Computed values

- TaSnS₃Se (space group Pm, No. 6): DFT (r2SCAN) (remark: doubtful: it includes the strain energy of another functional's geometry) formation energy -0.76 eV/atom